Simulation summary

Ga₆IrCo (Pmn2₁, No. 31) was studied in DFT (LDA) (remark: doubtful: it includes the strain energy of another functional's geometry), where its energy relative to the composition-weighted average of IrGa₃ and CoGa₃ in their P42/mnm forms equals -5.423 meV/atom.